1. Y3GaC (Pm-3m): DFT (PBEsol) E_f -0.52 eV per atom